formula	symmetry	system	theory	remark	electron work function [eV]
ZrCrGe	P-62m	(10-10) surface, 17.5 Å film	WC	-	3.43
(100) Sr5O4 surface	I4/m, no. 87	film thickness 8.2 Å	r2SCAN	doubtful	1.66
(100) SrScPt2Zn surface	I-4m2, no. 119	film thickness 4.2 Å	r²SCAN+SOC	-	3.24
(110) TaNiAl2 surface	P4/mmm, no. 123	film thickness 8.0 Å	LDA	-	4.57